DFT results

compound  case  functional  remark  quadrupole coupling constant C_Q of ¹¹⁵In [MHz]  η$_Q$
a-InGaZnO$_4$ model prepared by cooling at 270 K/ps  In atom (bonded to 6 O; 3.46 Å from the defect) at an O vacancy holding one H (charge -1; as H on metal; the missing O was bonded to 2 In and 1 Ga; nearest metals In at 1.8 Å, Ga at 2.1 Å, In at 2.4 Å, In at 3.5 Å and Ga at 3.5 Å)  r2SCAN meta-GGA  such values missed their lab check, which had only other elements; a learned potential made the glass; it may ionize in a larger cell; metals trap two of the electrons, and in HSE06 such forms are almost never as stable as charge +1; the sign means little, as η is near 1  -198  0.99